Relaxed structures from a DFT study of W on Hf's site near the interface of amorphous HfO2 on monolayer WSe2

They can include metastable forms and reference structures, such as a clean host or a free molecule. Learned potentials proposed many of the starting structures, and made any amorphous part.

A periodic cell (H8Hf49O104Se32W17), relaxed in r2SCAN+rVV10:
210
Lattice="13.1978 0 0 0 11.4296 0 0 0 20.1295" pbc="T T T"
Se 6.95 3.457 1.535
Se 8.618 6.352 1.532
Se 1.993 0.596 1.615
Se 5.292 0.624 1.601
Se 8.63 0.605 1.554
Se 11.925 0.612 1.594
Se 3.624 3.428 1.6
Se 0.355 3.459 1.582
Se 10.295 3.456 1.554
Se 1.992 6.332 1.599
Se 5.265 6.329 1.556
Se 11.929 6.319 1.575
Se 0.359 9.185 1.593
Se 3.624 9.228 1.61
Se 6.973 9.214 1.559
Se 10.284 9.198 1.571
W 5.311 2.534 3.247
W 8.626 2.52 3.201
W 3.633 5.356 3.233
W 6.962 5.378 3.18
W 10.266 5.37 3.208
W 8.618 8.249 3.216
W 11.91 8.221 3.248
W 5.302 8.256 3.208
W 6.976 11.108 3.235
W 10.267 11.095 3.248
W 1.983 2.499 3.273
W 11.907 2.514 3.258
W 0.344 5.363 3.253
W 2.004 8.239 3.269
W 0.353 11.079 3.283
W 3.653 11.101 3.29
Se 5.309 6.329 4.828
Se 5.344 0.644 4.935
Se 8.618 0.636 4.902
Se 11.898 0.616 4.938
Se 0.337 3.474 4.935
Se 3.634 3.464 4.909
Se 6.999 3.493 4.852
Se 10.243 3.482 4.892
Se 1.988 6.316 4.902
Se 8.602 6.325 4.852
Se 11.887 6.315 4.915
Se 0.347 9.168 4.941
Se 3.674 9.175 4.93
Se 6.961 9.188 4.883
Se 10.255 9.182 4.91
Se 1.997 0.605 4.958
H 5.847 6.728 7.034
O 5.382 3.433 7.215
H 2.793 5.806 7.165
H 8.487 7.139 7.318
H 0.433 0.428 7.597
O 3.519 6.182 7.684
O 0.98 2.106 7.81
O 11.03 2.494 7.844
O 0.207 10.93 7.795
O 6.154 6.347 7.871
O 8.383 7.822 7.997
Hf 5.898 1.771 8.133
O 2.823 9.435 8.245
O 4.012 0.965 8.324
O 13.084 5.082 8.519
Hf 12.716 3.193 8.643
O 1.03 7.714 8.565
O 7.872 1.482 8.675
Hf 4.973 4.76 8.663
O 11.931 8.711 8.927
O 10.661 6.485 9.025
O 6.016 11.127 8.961
Hf 2.43 1.954 9.133
O 3.118 3.87 9.065
Hf 2.975 7.529 9.16
Hf 0.625 9.667 9.168
Hf 9.984 8.367 9.32
Hf 9.964 2.019 9.385
O 4.98 8.496 9.35
Hf 4.076 10.461 9.353
O 8.823 3.784 9.542
Hf 6.829 7.519 9.477
O 5.76 3.083 9.638
Hf 12.706 6.737 9.573
O 9.796 11.211 9.731
O 8.05 9.265 9.905
O 2.254 0.049 10.008
Hf 7.699 11.311 10.043
O 6.52 5.547 10.184
O 4.075 6.003 10.232
O 11.747 1.351 10.309
O 0.851 2.929 10.272
O 11.306 3.671 10.349
Hf 9.906 5.239 10.566
O 1.659 6.303 10.605
O 8.772 7.082 10.706
O 2.257 9.08 10.664
Hf 7.371 3.218 10.891
Hf 2.395 4.389 11.014
O 13.005 10.612 10.951
O 3.292 2.336 11.137
O 8.708 1.518 11.227
O 13.113 8.058 11.213
O 10.475 8.992 11.237
O 11.55 6.106 11.392
Hf 11.082 11.151 11.383
O 6.358 1.43 11.488
O 4.532 10.526 11.504
O 6.366 7.818 11.614
Hf 12.623 2.699 11.83
Hf 5.284 5.951 11.875
O 7.111 10.441 11.86
Hf 1.583 11.026 11.904
O 8.792 4.391 12.052
Hf 8.428 8.741 12.09
Hf 1.713 7.75 12.15
Hf 4.497 1.409 12.432
O 6.263 4.123 12.441
O 0.878 4.302 12.383
O 3.732 4.77 12.443
O 3.796 7.794 12.534
W 5.256 9.216 12.592
O 0.758 1.297 12.695
Hf 11.675 7.691 12.682
O 11.278 1.281 12.791
O 9.43 10.674 12.883
Hf 7.743 0.587 13.093
O 3.042 0.254 13.217
O 1.367 9.513 13.209
O 11.808 3.748 13.387
O 9.702 8.056 13.534
O 0.436 7.142 13.638
O 7.007 8.838 13.7
O 11.88 9.527 13.693
O 8.533 2.299 13.82
O 5.841 0.791 13.893
Hf 7.835 4.244 13.875
O 3.688 2.575 13.956
O 5.264 6.267 14.014
O 7.984 6.225 14.061
Hf 0.075 5.088 14.167
O 11.455 6.217 14.165
Hf 10.545 2.451 14.284
Hf 1.926 1.583 14.448
Hf 4.251 4.412 14.493
O 4.646 9.036 14.507
O 2.608 5.626 14.614
Hf 10.152 10.072 14.85
O 0.743 3.161 14.854
O 7.886 11.123 15.023
O 6.242 3.948 15.068
O 9.597 4.272 15.115
Hf 6.636 7.472 15.124
Hf 0.301 9.42 15.06
Hf 9.759 6.483 15.161
O 10.204 0.713 15.342
Hf 3.415 7.32 15.253
Hf 5.693 10.716 15.271
O 1.256 11.259 15.368
O 2.006 8.606 15.832
O 10.165 8.337 15.953
O 11.934 10.353 16.017
O 11.534 2.623 16.112
O 13.166 5.198 16.195
O 7.956 6.761 16.438
O 5.125 7.073 16.359
O 6.213 1.09 16.548
O 2.335 2.075 16.462
O 6.653 9.285 16.484
O 4.232 3.999 16.557
O 4.081 11.078 16.616
O 8.175 2.85 16.848
Hf 8.343 0.747 16.861
Hf 0.274 3.219 16.919
O 12.831 8.028 16.896
Hf 6.241 3.363 17.028
O 10.229 5.81 17.098
O 2.908 6.58 17.089
O 9.653 10.57 17.135
Hf 11.433 0.58 17.165
Hf 2.01 0.107 17.327
Hf 10.111 3.709 17.279
O 0.135 1.17 17.56
Hf 10.839 8.879 17.803
Hf 1.667 7.998 17.881
O 9.981 1.668 18.004
O 6.451 5.096 18.033
Hf 12.357 6.103 17.95
Hf 3.253 3.058 18.095
Hf 5.15 0.428 18.243
O 11.922 4.073 18.203
Hf 4.717 6.431 18.206
Hf 8.166 6.394 18.34
O 1.416 9.961 18.303
O 1.458 3.715 18.402
Hf 7.078 9.378 18.427
O 7.358 11.407 18.465
O 5.276 2.496 18.583
O 8.86 8.331 18.568
O 3.184 1.044 18.712
O 11.767 10.534 18.709
O 9.012 4.543 18.941
O 0.787 6.606 18.927
O 6.444 7.452 18.864
O 3.609 8.043 18.942
H 12.713 10.421 18.924
O 11.244 7.381 18.978
H 4.129 8.876 19.133
O 5.266 10.045 19.058
O 3.655 4.925 19.153
H 2.728 5.217 19.273
H 8.49 3.945 19.493

A periodic cell (H8Hf49O104Se32W17), relaxed in r2SCAN+rVV10:
210
Lattice="13.1978 0 0 0 11.4296 0 0 0 20.1295" pbc="T T T"
Se 6.968 3.526 1.549
Se 8.637 6.415 1.545
Se 2.007 0.664 1.643
Se 5.305 0.696 1.617
Se 8.656 0.673 1.564
Se 11.949 0.678 1.615
Se 0.379 3.526 1.602
Se 3.64 3.504 1.62
Se 10.318 3.523 1.564
Se 2.011 6.399 1.613
Se 5.279 6.39 1.575
Se 11.949 6.391 1.579
Se 0.379 9.253 1.609
Se 3.634 9.284 1.627
Se 6.993 9.275 1.581
Se 10.304 9.262 1.588
W 8.647 2.587 3.211
W 6.98 5.445 3.196
W 10.286 5.438 3.218
W 5.317 8.319 3.224
W 8.641 8.312 3.231
W 6.999 11.179 3.243
W 2.006 2.569 3.298
W 5.329 2.606 3.262
W 11.928 2.583 3.273
W 0.363 5.433 3.267
W 3.651 5.425 3.257
W 2.02 8.302 3.287
W 11.929 8.287 3.263
W 0.372 11.142 3.308
W 3.67 11.162 3.304
W 10.287 11.16 3.262
Se 5.367 0.709 4.943
Se 8.639 0.703 4.912
Se 3.662 3.533 4.936
Se 7.021 3.56 4.865
Se 10.261 3.552 4.902
Se 2.005 6.384 4.927
Se 5.332 6.398 4.853
Se 8.624 6.389 4.864
Se 11.904 6.382 4.928
Se 3.692 9.239 4.946
Se 10.274 9.248 4.926
Se 6.981 9.258 4.892
Se 2.021 0.668 4.978
Se 11.914 0.683 4.955
Se 0.355 3.545 4.952
Se 0.364 9.228 4.96
H 5.894 6.704 7.079
H 2.872 5.712 7.205
O 5.49 3.468 7.292
H 8.495 7.099 7.329
H 0.416 0.332 7.547
O 3.586 6.106 7.724
O 0.193 10.825 7.695
O 0.952 2.061 7.758
O 10.952 2.541 7.791
O 6.179 6.35 7.935
O 8.415 7.778 8.013
Hf 5.976 1.754 8.121
O 2.955 9.338 8.182
O 4.054 0.978 8.297
O 7.971 1.374 8.48
O 13.098 5.026 8.488
Hf 12.69 3.139 8.603
O 1.086 7.676 8.557
Hf 5.022 4.737 8.753
O 11.962 8.645 8.903
O 6.062 11.121 8.898
Hf 2.404 1.895 9.081
O 3.204 3.794 9.113
O 10.692 6.403 9.069
Hf 0.662 9.639 9.134
Hf 3.022 7.52 9.157
Hf 9.93 2.041 9.329
Hf 10.04 8.271 9.338
Hf 4.108 10.49 9.3
Hf 6.904 7.493 9.525
O 5.086 8.511 9.519
O 8.773 3.768 9.633
Hf 12.766 6.677 9.565
O 5.83 2.934 9.743
O 9.857 11.249 9.686
O 2.125 11.392 9.796
O 8.139 9.209 9.923
Hf 7.795 11.221 9.902
O 11.82 1.343 10.139
O 0.872 2.948 10.205
O 6.487 5.567 10.242
O 11.296 3.63 10.321
O 4.048 5.992 10.273
Hf 9.949 5.189 10.647
O 1.633 6.238 10.614
O 2.319 9.05 10.621
O 8.778 7.028 10.743
O 13.063 10.578 10.908
Hf 2.413 4.368 10.991
O 8.328 1.43 11.114
O 3.182 2.131 11.115
Hf 7.329 3.328 11.059
O 13.162 8.039 11.168
O 10.527 8.995 11.219
O 4.378 10.861 11.329
Hf 11.171 11.139 11.273
O 11.639 6.039 11.4
O 7.005 10.451 11.738
Hf 12.674 2.662 11.768
Hf 1.693 10.989 11.842
O 6.417 7.944 11.88
Hf 5.222 6.065 11.963
Hf 1.755 7.753 12.141
O 8.894 4.321 12.155
Hf 8.538 8.763 12.169
Hf 4.379 1.314 12.426
O 6.287 1.95 12.392
O 0.94 4.193 12.386
O 3.816 4.622 12.406
O 6.389 4.47 12.532
O 3.827 7.751 12.525
W 5.263 9.419 12.529
O 11.232 1.3 12.581
O 0.749 1.226 12.651
Hf 11.799 7.618 12.683
O 9.405 10.674 12.808
Hf 7.628 0.527 13.125
O 1.333 9.489 13.149
O 2.952 0.152 13.345
O 11.83 3.692 13.326
O 9.877 7.85 13.4
O 0.504 7.046 13.585
O 5.571 11.239 13.568
O 8.624 2.227 13.787
O 11.899 9.434 13.796
O 3.677 2.439 14.037
Hf 7.854 4.171 13.972
Hf 0.112 5.004 14.142
O 7.999 6.178 14.112
O 5.254 6.251 14.111
Hf 10.592 2.36 14.207
O 11.533 6.134 14.206
O 7.893 9.02 14.183
O 5.002 9.009 14.428
Hf 1.851 1.49 14.481
Hf 4.26 4.321 14.463
O 2.669 5.571 14.571
O 0.66 3.057 14.846
Hf 10.095 9.92 14.777
Hf 6.741 7.582 15.029
O 7.613 0.147 15.128
O 10.54 0.51 15.066
O 6.22 3.791 15.079
Hf 9.802 6.435 15.136
Hf 0.323 9.322 15.134
O 9.624 4.228 15.158
Hf 3.554 7.281 15.17
O 1.158 11.232 15.459
Hf 5.621 10.817 15.562
O 2.221 8.665 15.697
O 10.222 8.243 15.962
O 11.481 2.571 16.104
O 0.018 5.108 16.16
O 11.923 10.109 16.258
O 7.944 6.883 16.444
O 5.228 7.28 16.378
O 2.263 2.072 16.505
O 4.202 3.997 16.56
O 13.159 7.816 16.618
O 6.014 1.15 16.725
O 6.617 9.494 16.661
O 3.985 11.088 16.797
O 8.088 2.872 16.916
Hf 0.219 3.175 16.926
O 9.485 10.604 16.901
Hf 11.39 0.539 17.016
O 3.004 6.54 16.984
Hf 8.21 0.783 17.052
Hf 6.153 3.371 17.091
O 10.172 5.815 17.119
Hf 10.081 3.712 17.259
Hf 1.895 0.117 17.417
O 0.038 1.135 17.613
Hf 12.42 6.144 17.818
Hf 1.747 7.951 17.757
Hf 10.641 8.977 17.819
O 9.928 1.618 17.914
O 6.452 5.142 18.002
Hf 3.172 3.111 18.116
O 11.889 4.109 18.145
Hf 4.745 6.456 18.141
Hf 8.149 6.421 18.307
O 1.409 9.878 18.256
O 1.373 3.709 18.433
Hf 5.004 0.497 18.467
O 8.813 8.403 18.635
Hf 6.977 9.423 18.61
O 7.272 0.054 18.656
O 5.18 2.579 18.701
O 3.062 1.108 18.814
O 0.837 6.577 18.829
O 11.392 7.526 18.82
O 11.393 10.676 18.784
O 8.985 4.569 18.941
O 6.435 7.471 18.913
O 3.615 8.006 18.93
O 3.605 4.989 19.12
H 2.695 5.331 19.235
H 4.084 8.85 19.169
O 5.173 10.083 19.209
H 12.258 10.601 19.21
H 8.445 3.988 19.494

A periodic cell (H8Hf49O104Se32W17), relaxed in r2SCAN+rVV10:
210
Lattice="13.1978 0 0 0 11.4296 0 0 0 20.1295" pbc="T T T"
Se 8.679 0.669 1.548
Se 6.993 3.517 1.538
Se 8.665 6.406 1.53
Se 2.037 0.659 1.625
Se 5.333 0.688 1.603
Se 11.975 0.671 1.591
Se 0.407 3.521 1.587
Se 3.67 3.494 1.609
Se 10.342 3.517 1.552
Se 2.039 6.393 1.601
Se 5.304 6.385 1.56
Se 11.979 6.38 1.575
Se 0.408 9.245 1.595
Se 3.665 9.285 1.613
Se 7.023 9.271 1.557
Se 10.333 9.256 1.567
W 8.671 2.581 3.201
W 3.675 5.418 3.243
W 7.007 5.437 3.181
W 10.313 5.43 3.206
W 5.348 8.318 3.206
W 8.668 8.307 3.211
W 11.956 8.281 3.247
W 7.027 11.169 3.228
W 10.314 11.155 3.243
W 2.033 2.561 3.283
W 5.356 2.598 3.252
W 11.954 2.574 3.256
W 0.392 5.427 3.256
W 2.049 8.297 3.273
W 0.398 11.138 3.286
W 3.697 11.158 3.293
Se 5.357 6.396 4.83
Se 8.65 6.385 4.848
Se 5.395 0.701 4.931
Se 8.668 0.695 4.896
Se 11.94 0.676 4.935
Se 0.381 3.537 4.937
Se 3.686 3.527 4.922
Se 10.29 3.543 4.891
Se 7.045 3.556 4.858
Se 2.033 6.38 4.913
Se 11.932 6.377 4.916
Se 0.392 9.226 4.943
Se 3.723 9.234 4.932
Se 10.3 9.243 4.907
Se 7.011 9.25 4.878
Se 2.043 0.662 4.964
H 5.879 6.535 7.016
H 2.811 5.619 7.241
O 5.446 3.437 7.281
H 8.396 7.049 7.333
H 0.341 0.342 7.545
O 3.541 6.054 7.702
O 0.075 10.855 7.73
O 0.949 2.105 7.757
O 10.968 2.462 7.827
O 6.189 6.211 7.876
O 8.318 7.746 7.999
Hf 5.96 1.708 8.08
O 4.003 0.97 8.249
O 2.733 9.426 8.188
O 7.971 1.304 8.45
O 13.079 5.027 8.498
Hf 12.671 3.151 8.62
O 1.029 7.635 8.56
Hf 5.009 4.687 8.764
O 11.899 8.607 8.883
O 10.619 6.372 8.985
O 6.001 11.183 8.988
Hf 2.397 1.908 9.071
Hf 3.018 7.553 9.056
O 5.028 8.632 9.085
Hf 0.646 9.63 9.103
O 3.162 3.855 9.193
Hf 9.902 1.977 9.349
Hf 9.951 8.243 9.294
Hf 4.054 10.496 9.289
Hf 6.693 7.491 9.448
Hf 12.667 6.697 9.515
O 8.748 3.691 9.604
O 5.78 2.838 9.711
O 9.842 11.168 9.72
O 2.074 0.004 9.806
O 8.065 9.185 9.874
Hf 7.777 11.21 9.905
O 4.414 6.388 10.096
O 0.796 2.874 10.235
O 6.545 5.348 10.238
O 11.711 1.298 10.295
O 11.274 3.618 10.321
Hf 9.878 5.162 10.565
O 1.89 6.229 10.613
O 2.282 9.048 10.613
O 8.783 7.006 10.731
O 13.034 10.528 10.922
Hf 7.247 3.35 11.026
O 8.336 1.403 11.11
O 3.151 2.15 11.115
Hf 2.29 4.278 11.06
O 13.172 7.94 11.153
O 10.494 8.936 11.198
O 4.287 10.77 11.335
Hf 11.137 11.055 11.348
O 11.535 6.06 11.352
O 6.36 7.902 11.528
O 6.961 10.444 11.75
Hf 12.576 2.603 11.808
Hf 1.677 10.974 11.824
Hf 5.274 6.113 11.913
Hf 8.438 8.685 12.049
O 8.823 4.324 12.109
Hf 1.797 7.718 12.111
O 6.264 1.922 12.313
O 3.768 4.767 12.3
Hf 4.368 1.256 12.375
O 0.808 4.209 12.39
O 0.73 1.226 12.646
O 6.29 4.436 12.59
Hf 11.72 7.625 12.625
O 3.858 7.906 12.55
W 5.357 9.418 12.7
O 11.236 1.187 12.767
O 9.333 10.634 12.84
Hf 7.623 0.53 13.119
O 1.339 9.473 13.154
O 2.923 0.169 13.333
O 11.736 3.682 13.341
O 9.74 8.027 13.496
O 0.461 7.03 13.55
O 11.896 9.505 13.637
O 5.556 11.343 13.622
O 7.131 8.845 13.677
O 8.555 2.225 13.809
O 3.657 2.492 13.923
Hf 7.864 4.202 13.938
Hf 13.196 5.028 14.14
O 7.991 6.201 14.101
O 11.437 6.183 14.135
O 5.233 6.308 14.075
Hf 10.526 2.362 14.273
Hf 1.86 1.532 14.441
Hf 4.335 4.328 14.376
O 2.71 5.53 14.581
O 4.727 9.015 14.571
O 0.651 3.106 14.835
Hf 10.221 10 14.755
Hf 0.338 9.408 15.03
O 6.266 3.854 15.09
Hf 6.638 7.495 15.102
O 7.699 11.294 15.086
O 9.612 4.235 15.151
Hf 9.755 6.473 15.16
Hf 3.469 7.242 15.239
O 10.18 0.616 15.321
O 1.216 11.227 15.423
Hf 5.622 10.723 15.537
O 2.015 8.542 15.764
O 10.134 8.336 15.932
O 11.914 10.294 16
O 11.495 2.559 16.11
O 13.13 5.17 16.163
O 7.941 6.789 16.447
O 5.161 7.126 16.405
O 2.284 2.06 16.452
O 4.238 3.95 16.494
O 6.067 1.106 16.613
O 6.673 9.311 16.553
O 4.006 11.04 16.791
Hf 8.316 0.743 16.915
O 8.133 2.825 16.873
Hf 0.231 3.195 16.899
O 12.839 7.991 16.858
Hf 6.203 3.375 17.078
O 10.21 5.815 17.097
O 2.929 6.553 17.078
Hf 11.393 0.54 17.151
O 9.608 10.572 17.206
Hf 10.089 3.697 17.27
Hf 1.944 0.129 17.39
O 0.085 1.162 17.594
Hf 1.661 7.977 17.827
Hf 10.815 8.871 17.791
Hf 12.356 6.096 17.928
O 9.964 1.657 18.001
O 6.432 5.121 18.048
Hf 3.217 3.097 18.052
O 11.895 4.063 18.178
Hf 4.72 6.466 18.224
Hf 8.158 6.406 18.337
O 1.38 9.93 18.291
Hf 5.08 0.473 18.398
O 1.425 3.749 18.355
O 7.302 0.03 18.514
Hf 7.089 9.407 18.515
O 5.225 2.548 18.648
O 8.861 8.336 18.593
O 11.765 10.504 18.696
O 3.112 1.109 18.765
O 8.994 4.545 18.929
O 0.795 6.591 18.893
O 6.449 7.481 18.897
O 3.583 8.066 18.929
H 12.714 10.377 18.893
O 11.253 7.379 18.959
O 3.628 4.944 19.129
H 4.09 8.898 19.142
O 5.264 10.062 19.136
H 2.703 5.252 19.226
H 8.475 3.955 19.493

A periodic cell (H8Hf49O104Se32W17, charge +1, net moment 1 μB), relaxed in r2SCAN+rVV10:
210
Lattice="13.1978 0 0 0 11.4296 0 0 0 20.1295" pbc="T T T"
Se 8.658 0.657 1.544
Se 6.972 3.505 1.528
Se 10.321 3.503 1.547
Se 8.643 6.397 1.52
Se 2.011 0.647 1.623
Se 5.31 0.678 1.597
Se 11.952 0.66 1.591
Se 0.382 3.507 1.585
Se 3.643 3.48 1.604
Se 2.013 6.382 1.599
Se 5.28 6.375 1.55
Se 11.956 6.369 1.569
Se 0.383 9.234 1.593
Se 10.312 9.246 1.564
Se 3.639 9.276 1.611
Se 7.002 9.263 1.551
W 5.334 2.588 3.244
W 8.648 2.57 3.193
W 3.653 5.406 3.234
W 6.984 5.427 3.169
W 10.29 5.418 3.199
W 5.325 8.308 3.198
W 8.645 8.296 3.204
W 11.933 8.269 3.244
W 10.291 11.143 3.24
W 7.004 11.159 3.223
W 2.007 2.549 3.28
W 11.931 2.562 3.254
W 0.366 5.413 3.253
W 2.026 8.286 3.27
W 0.375 11.126 3.286
W 3.674 11.148 3.288
Se 7.023 3.547 4.847
Se 5.335 6.384 4.819
Se 8.626 6.373 4.837
Se 5.374 0.693 4.927
Se 8.643 0.685 4.891
Se 11.916 0.664 4.934
Se 0.357 3.524 4.936
Se 3.663 3.516 4.914
Se 10.264 3.533 4.885
Se 2.01 6.367 4.906
Se 11.906 6.364 4.911
Se 0.368 9.213 4.941
Se 3.701 9.222 4.926
Se 6.988 9.239 4.87
Se 10.276 9.23 4.903
Se 2.021 0.65 4.961
H 5.863 6.587 7.009
H 2.848 5.668 7.15
O 5.432 3.409 7.265
H 8.496 7.025 7.285
H 0.398 0.356 7.543
O 3.551 6.059 7.687
O 0.159 10.864 7.75
O 0.974 2.063 7.777
O 10.995 2.488 7.813
O 6.168 6.25 7.867
O 8.41 7.704 7.97
Hf 5.96 1.698 8.075
O 2.8 9.394 8.204
O 4.029 0.929 8.288
O 7.971 1.329 8.449
O 13.12 5.014 8.505
O 1.055 7.643 8.542
Hf 12.709 3.135 8.618
Hf 5.003 4.683 8.724
O 11.956 8.612 8.906
O 6.032 11.118 8.945
O 10.685 6.369 9.021
Hf 2.421 1.877 9.094
O 3.171 3.796 9.145
Hf 3.011 7.5 9.08
Hf 0.671 9.622 9.113
O 5.021 8.501 9.219
Hf 9.927 2 9.325
Hf 10.023 8.238 9.281
Hf 4.091 10.438 9.303
Hf 6.825 7.466 9.424
O 8.773 3.716 9.602
Hf 12.747 6.665 9.556
O 5.822 2.878 9.697
O 9.868 11.196 9.694
O 8.12 9.18 9.828
Hf 7.806 11.204 9.867
O 2.167 11.397 9.898
O 0.847 2.879 10.246
O 6.516 5.467 10.191
O 4.127 6.091 10.203
O 11.75 1.323 10.259
O 11.305 3.632 10.325
Hf 9.921 5.165 10.588
O 1.666 6.221 10.609
O 2.282 9.017 10.627
O 8.786 7.016 10.717
O 13.024 10.549 10.917
Hf 7.303 3.294 11.018
Hf 2.348 4.331 11.013
O 8.37 1.412 11.094
O 3.221 2.148 11.124
O 13.156 8.005 11.199
O 10.495 8.957 11.201
Hf 11.135 11.101 11.326
O 11.571 6.066 11.388
O 4.447 10.635 11.392
O 6.35 7.889 11.526
O 7.054 10.442 11.699
Hf 12.614 2.638 11.804
Hf 5.266 6.051 11.881
Hf 1.607 10.973 11.868
Hf 8.467 8.716 12.028
O 8.843 4.333 12.11
Hf 1.738 7.719 12.119
O 6.28 1.871 12.306
Hf 4.374 1.264 12.418
O 0.866 4.204 12.386
O 3.745 4.737 12.382
O 6.313 4.406 12.517
O 3.949 7.949 12.452
W 5.344 9.341 12.631
O 0.715 1.223 12.678
O 11.225 1.234 12.725
Hf 11.704 7.642 12.657
O 9.364 10.644 12.857
Hf 7.648 0.508 13.112
O 1.36 9.451 13.185
O 2.926 0.161 13.315
O 11.766 3.703 13.341
O 9.719 8.048 13.503
O 0.447 7.049 13.575
O 7.071 8.887 13.647
O 5.58 11.215 13.581
O 11.913 9.499 13.683
O 8.545 2.237 13.787
Hf 7.847 4.213 13.929
O 3.698 2.464 13.972
Hf 0.022 5.031 14.132
O 7.963 6.219 14.087
O 5.211 6.304 14.055
O 11.431 6.194 14.15
Hf 10.522 2.391 14.251
Hf 4.28 4.348 14.42
Hf 1.868 1.525 14.469
O 4.765 8.998 14.545
O 2.659 5.586 14.591
O 0.68 3.111 14.839
Hf 10.233 10.018 14.782
O 6.231 3.883 15.07
O 9.597 4.251 15.13
Hf 6.618 7.504 15.101
Hf 0.327 9.385 15.09
O 7.676 11.329 15.086
Hf 9.741 6.482 15.158
O 10.207 0.638 15.285
Hf 3.457 7.258 15.29
O 1.215 11.23 15.44
Hf 5.612 10.737 15.558
O 2.06 8.591 15.803
O 10.157 8.336 15.939
O 11.918 10.303 16.038
O 11.49 2.585 16.099
O 13.137 5.178 16.151
O 7.934 6.826 16.441
O 5.168 7.108 16.411
O 2.288 2.067 16.47
O 4.213 3.98 16.517
O 6.048 1.124 16.61
O 6.643 9.328 16.561
O 8.116 2.851 16.848
O 12.893 8.005 16.819
O 3.998 11.051 16.799
Hf 8.296 0.769 16.917
Hf 0.229 3.212 16.901
Hf 11.386 0.573 17.137
Hf 6.188 3.395 17.067
O 10.188 5.825 17.09
O 2.931 6.561 17.102
O 9.588 10.59 17.139
Hf 10.082 3.715 17.262
Hf 1.93 0.141 17.413
O 0.074 1.181 17.596
Hf 10.782 8.905 17.802
Hf 12.362 6.116 17.902
Hf 1.67 8.003 17.86
O 9.944 1.673 17.984
O 6.438 5.135 18.04
Hf 3.206 3.111 18.08
O 11.889 4.089 18.163
Hf 4.728 6.469 18.249
Hf 8.163 6.42 18.333
O 1.369 9.948 18.32
Hf 5.07 0.494 18.413
O 1.414 3.768 18.362
O 7.294 0.046 18.509
Hf 7.071 9.422 18.535
O 5.225 2.568 18.644
O 8.856 8.366 18.589
O 11.701 10.552 18.711
O 3.108 1.121 18.781
O 8.99 4.556 18.921
O 0.781 6.61 18.892
O 11.256 7.401 18.926
O 6.452 7.491 18.898
O 3.597 8.081 18.932
H 12.635 10.438 18.967
O 3.628 4.955 19.147
O 5.252 10.079 19.142
H 4.101 8.914 19.156
H 2.707 5.268 19.261
H 8.48 3.972 19.499
